{"formula": "baddeleyite-type hafnium dioxide", "case": "point defect Pb_Hf, charge +1, spin 1/2, about C1 symmetry, nucleus: O with 2 Hf at 2.14 to 2.17 Å and 1 Pb at 2.35 Å, with the most spin", "xc": "DD-PBE0 on HSE06 geometries", "¹⁷O Fermi contact term [MHz]": -40.6, "axial component of the ¹⁷O hyperfine tensor, (A∥ − A_iso)/2 [MHz]": -115, "¹⁷O quadrupolar coupling constant C_Q [MHz]": -13.2, "net unpaired spin inside the atomic Voronoi polyhedron [electrons]": 0.776}
{"formula": "amorphous In-Ga oxide (In:Ga = 1:2)", "case": "O atom (bonded to 2 In and 1 Ga at 1.85 to 2.09 Å), defect-free, quenched sample 7", "xc": "r2SCAN with semicore states", "remark": "such values missed their lab check; a learned potential made the glass", "electric quadrupole coupling constant C_Q of the O-17 nucleus [MHz]": 4.96}
{"formula": "amorphous oxide with a metal composition of In:Ga:Zn = 1:3:2", "case": "nearest metal to an H on metal at interstitial H (charge -1)", "xc": "HSE06 ΔSCF on r2SCAN geometries", "remark": "not checked against measurements; a learned potential made the glass; without the cell's charged background, about 0.2 eV higher per unit of positive charge; some sites include a lasting rearrangement of the glass; most sites probably have a lower form", "In 3d CLS (min. of 5 In sites, site BE minus average In BE in the defect-free film) [eV]": -0.60, "In 3d binding energy minus its mean over In atoms in the defect-free film, highest of 5 sites where the atom in question is In [eV]": 0.24}
{"formula": "amorphous oxide with a metal composition of In:Ga:Zn = 1:2:1", "case": "Ga atom (bonded to 5 O at 1.88 to 2.02 Å), quenched, defect-free, sample ID 8", "xc": "LAK on r2SCAN geometries", "remark": "such values missed their lab check; a learned potential made the glass", "nuclear quadrupole coupling constant C_Q of ⁷¹Ga [MHz]": -15.2}
{"formula": "amorphous silicon oxycarbide with 9% C and no H (modelled as Si42C10O64)", "case": "reaction Si-C + HCl → Si-Cl + H-C of one molecule with one Si-C bond, at one 1.88 Å bond picked for a low transition state, with the attacked Si bonded to 2 O and 2 C, and the leaving C to 4 Si at angles of 87°, 109° and 139° to the bond", "xc": "r2SCAN+rVV10", "remark": "not checked against measurements; the glass is a bond-switching model", "energy of the pre-reaction complex relative to the gas-phase molecule and the bare glass [eV]": -0.44}
{"formula": "monoclinic ZrO2", "sg": "P21/c", "case": "As on O's site, threefold O site, charge +5, As relaxed off the site, like an interstitial beside a vacancy, no free-carrier scattering, 1e20 defects/cm³, averaged over directions", "xc": "HSE06 (partly with r2SCAN force constants) + T-matrix and Boltzmann transport", "remark": "the same calculation in r2SCAN missed its lab check on dopants that give free carriers; the defect's scattering is probably a little low; the host's anharmonic force constants fit less well than usual", "reduction in lattice thermal conductivity at 300 K [%]": 32, "increase in inverse thermal conductivity at 300 K [m K/kW]": 45}
{"formula": "AB-type thermal TiSi2 ALD with Ti(C6H6)2 (A) and SiH4 (B) on Si-terminated C49-TiSi2(021) (lattice constants a < c < b)", "case": "doses: 10 Pa for 2 s then 100 Pa for 10 s, with 5 s purges", "xc": "a mean-field microkinetic model on optB88-vdW//rev-vdW-DF2 (worse than guessing on published processes)", "remark": "this model missed its lab check; growth from the precursor alone may be false; the model has no sink for the precursor's carbon, so any that stays limits growth; no growth of TiSi2, with solid SiC favoured; that may be false, as this functional puts deposition too far uphill; the lack of growth may be false, as a ligand can't leave in the model", "net Si GPC at 100 °C [atoms/nm²]": 0.00, "net Ti GPC at 100 °C [atoms/nm²]": 0.00, "net Si GPC at 200 °C [atoms/nm²]": 0.00, "net Ti GPC at 200 °C [atoms/nm²]": 0.00, "net Si GPC at 300 °C [atoms/nm²]": 0.014, "net Ti GPC at 300 °C [atoms/nm²]": 0.0069}
{"formula": "β-gallia", "case": "nearest-neighbor Li_Ga–Al_Ga pair, charge 0, spin 1, on the Ga site with 4 O at a mean 1.84 Å and the Ga site with 6 O at a mean 2.00 Å, about C1 symmetry, nucleus: Ga with 4 O at 1.81 to 1.89 Å, 1.89 Å from the atom with the most spin", "xc": "HSE06 hybrid DFT", "remark": "the isotropic part lacks core polarization", "isotropic hyperfine parameter a(⁶⁹Ga) [MHz]": -40.4, "axial hyperfine coupling constant b of ⁶⁹Ga (with A∥ = a + 2b) [MHz]": 0.63}
{"formula": "amorphous indium-gallium oxide (2:1 In:Ga)", "case": "Ga atom (bonded to 4 O; 3.84 Å from the defect) at an O vacancy holding one H (charge -1; as H on metal; the missing O was bonded to 1 In and 2 Ga; nearest metals Ga at 1.7 Å, Ga at 1.9 Å, In at 1.9 Å, In at 3.2 Å and In at 3.3 Å)", "xc": "r2SCAN meta-GGA", "remark": "not checked against measurements; a learned potential made the glass; it may ionize in a larger cell; metals trap two of the electrons, and in HSE06 such forms are almost never as stable as charge +1; without the cell's charged background, about 0.2 eV higher per unit of positive charge; with the core hole its sign may differ", "initial-state Ga 1s core-level binding energy shift relative to the Ga average in the defect-free film [eV]": 0.18, "initial-state Ga 1s core-level shift (CLS) from the same atom's binding energy in the pristine structure [eV]": 0.16}
{"formula": "Ni3Si", "sg": "Pm-3m", "case": "Zr on Ni's site", "xc": "RPBE on r2SCAN geometries", "remark": "not checked against measurements", "solution energy of Zr relative to bulk Zr and bulk Ni [eV]": 0.77}
{"formula": "layered hexagonal (held flat) AlN with Li on 4.17% of the cation sites and P on 4.17% of the cation sites", "case": "stress-free, one quasi-random Al44Li2P2N48 cell", "xc": "r2SCAN+rVV10", "remark": "not checked against measurements", "lattice parameter a [angstrom]": 3.282, "c-axis length [angstrom]": 4.130}
{"formula": "amorphous indium-gallium oxide (3:1 In:Ga)", "case": "O atom (bonded to 3 In at 2.06 to 2.09 Å) (the lower in coupling of 2 such), quenched, defect-free, sample ID 7", "xc": "LAK on r2SCAN geometries", "remark": "such values missed their lab check; a learned potential made the glass", "electric quadrupole coupling constant C_Q of the O-17 nucleus [MHz]": 3.32}
{"formula": "a shorted capacitor of polar (Pca21) Hf0.5Zr0.5O2 (001) between Mo(110) electrodes", "case": "8 cation planes thick, ordered alloy, bcc Mo strained to fit the film, abrupt single-domain model, polarization counted from cubic fluorite, with 1/2 O added and 1/2 H added for each outermost cation at its top interface, at the top electrode", "xc": "TASK on r2SCAN+rVV10 geometries", "remark": "the same calculation in r2SCAN+rVV10 missed its lab check; includes any change in the interface's bonding", "switching-induced shift of the electron injection barrier (P away from minus toward the electrode) [eV]": 0.31}
{"formula": "Si(OEt)4 adsorbed on bare Ta(110)", "case": "undissociated, 0.81 molecules/nm²", "xc": "vdW-DF2", "remark": "the same calculation in r2SCAN+rVV10 missed its lab check; at best metastable, as a reacted form is lower in r2SCAN+rVV10", "adsorption energy E_ads (negative = exothermic) [eV]": -1.27}
{"formula": "bare Mo(110)", "case": "C atom (bonded to 3 C, and to Mo of the surface) of intact adsorbed (2,4-dimethylpentadienyl)(ethylcyclopentadienyl)ruthenium, coverage 0.89 per nm²", "xc": "RPBE ΔSCF on r2SCAN+rVV10 geometries", "remark": "not checked against measurements; partly dissociated, with a bond stretched by over 18%", "core-level C 1s binding-energy shift (relative to C bonded to 3 C and Ru in gaseous Ru(EtCp)(dmpd), 1.43, 1.43, 1.51 and 2.15 Å from its heavy neighbours, after adding the adsorbate-free surface's work function) [eV]": -1.55}
{"formula": "Ge(111) terminated with one Br per outermost Ge atom", "case": "etch step (*Ge)3GeBr + HCl(g) → (*Ge)2GeBrCl + *GeH (HCl breaking the Ge-Ge back bond), 1.25 nm² slab cell", "xc": "rev-vdW-DF2//r2SCAN+rVV10", "remark": "r2SCAN+rVV10 missed its lab check on barriers", "activation barrier relative to the adsorbed state [eV]": 3.15, "transition-state energy vs. reactants at infinite separation [eV]": 2.99, "reverse barrier [eV]": 1.25, "maximum energy climb along the reaction path, from any state to a later one [eV]": 3.15}
{"formula": "polar orthorhombic (Pca21) ZrO2 with Ce on 12.5% of the cation sites, with the dopants filling adjacent cation planes in turn, normal to the polar phase's a axis", "case": "stress-free, Zr28Ce4O64 cell, single domain, axis 1 the long one and 3 along the polarization as counted from fluorite", "xc": "GGA-PBEsol", "remark": "not checked against measurements", "stiffness coefficient C44 [GPa]": 78, "stiffness coefficient C55 [GPa]": 76, "stiffness coefficient C66 [GPa]": 108}
{"formula": "the reaction N2O* → N2* + O* on Ru(0001) precovered with 1.3 hfac per nm²", "case": "1.59 nm² cell, hfac: hexafluoroacetylacetonate", "xc": "harmonic transition-state theory on r2SCAN+rVV10//rev-vdW-DF2", "remark": "the same calculation in rev-vdW-DF2 missed its lab check on clean surfaces' barriers", "log10(k_1/s⁻¹), forward step, T = 200 °C": 11.2, "log10(k_1/s⁻¹), forward step, T = 300 °C": 11.4, "log10(k_1/s⁻¹), forward step, T = 400 °C": 11.6, "lg(k_rev/s⁻¹) at 300 °C, site-normalised, unit coverages": -16.9, "log10 γ (reaction probability per gas-phase collision with the surface, no blocking by the layer, 300 °C)": 0.0}
{"formula": "amorphous gallium-zinc oxide (5:1 Ga:Zn)", "case": "Ga atom (neighbours O at 1.90, 1.92, 2.00 and 2.00 Å; H at 1.61 Å; nearest metal Ga at 2.93 Å; 1.61 Å from the defect) at an O vacancy with one H 2.1 Å away (charge -1; as H on metal; the missing O was bonded to 3 Ga; the metals nearest to the vacant site are Ga at 1.5 Å, Ga at 1.6 Å, Ga at 2.1 Å, Ga at 3.2 Å and Zn at 3.3 Å)", "xc": "r2SCAN meta-GGA", "remark": "such values missed their lab check; a learned potential made the glass; metals trap two of the electrons", "nuclear quadrupole coupling constant C_Q of ⁷¹Ga [MHz]": -22.6, "EFG tensor asymmetry": 0.88}
{"formula": "zinc-blende cadmium(II) telluride", "case": "point defect Nb_Cd, net spin moment: 1 μB for charge +2, 2 μB for charge +1", "xc": "r2SCAN meta-GGA", "remark": "one charge would lose its carrier to a band; such energies were too low in their lab check", "vertical emission energy for radiative electron capture at charge state +2 [eV]": 0.95, "vertical absorption energy for exciting a valence band electron to the defect at charge +2 [eV]": 0.22}
{"formula": "α-cristobalite SiO2(101) with single silanols (one OH per surface Si) at 4.9 per nm²", "case": "reaction O-Co(iPr-amd)* + H2 → O-CoH* + HiPr-amd (co-reactant's ligand exchange; following O-H* + Co(iPr-amd)2 → O-Co(iPr-amd)* + HiPr-amd; the grafted Co is bonded to one O and one OH of the surface; iPr-amd = N,N'-diisopropylacetamidinato), in-plane supercell area 1.63 nm²", "xc": "rev-vdW-DF2//r2SCAN+rVV10", "remark": "not checked against measurements; the reference surface isn't in its lowest form; the reference surface relaxed to a lower form", "adsorption energy before reaction (negative if bound) [eV]": -0.06, "reaction energy with both reactants and products at infinite separation [eV]": 1.57, "energy of the separated products relative to the separated reactants, at the best site found [eV]": 1.38, "product-complex energy relative to the separated reactants (products adsorbed, not yet desorbed) [eV]": -0.13, "desorption energy of the volatile product [eV]": 1.70}
{"formula": "ordered Hf0.5Zr0.5O2", "sg": "Pc", "case": "nearest-neighbor H_i–Al_Zr pair, polar orthorhombic phase, Hf and Zr in alternate (001) planes, charge -1, spin 1/2, about C1 symmetry, nucleus: Zr with 7 O at 2.09 to 2.48 Å, with the most spin", "xc": "DD-PBE0 on HSE06 geometries", "remark": "hardly checked against measurements for such a metal; this charge is never the stable one; the orbital term is left out, and may be large; the isotropic part lacks core polarization", "⁹¹Zr anisotropic hyperfine coupling constant b (A∥ = a + 2b) [MHz]": -13.0}
{"formula": "adsorbed CH4 on CoAl(110) (mixed Al/Co termination, AlCl precoverage 4.4 nm⁻²)", "case": "slab cell with a surface area of 0.91 nm²", "xc": "RPBE//rev-vdW-DF2", "remark": "the same calculation in rev-vdW-DF2 missed its lab check on clean surfaces; the program warned about an electronic state", "E_ads (negative if bound) [eV]": 0.15, "adsorption energy penalty vs. the clean surface (positive = weaker binding) [eV]": 0.09}
{"formula": "fully H-covered Si(110) (one terminal H per top Si)", "case": "C atom (in CH3O2; bonded to 2 H and 2 O) of reacted HCOOH (turned into CH3O2 (with H from the slab, on Si)), areal coverage of 0.80 per square nanometer", "xc": "HSE06 ΔSCF on r2SCAN+rVV10 geometries", "remark": "not checked against measurements; other products may be lower", "C 1s XPS chemical shift with respect to C bound to H and 2 O in gas-phase HCOOH [eV]": -3.24}